crystal & space group & functional & remark & SnZrS$_{2}$Se$_{2}$–SnTiS$_{2}$Se$_{2}$ mixing energy (C2/m endmembers as reference) [meV/atom] \\
\hline
ordered SnZr$_{0.5}$Ti$_{0.5}$S$_{2}$Se$_{2}$ & P-1, No. 2 & vdW-DF-C09 & doubtful: it includes the strain energy of another functional's geometry & 3.101 \\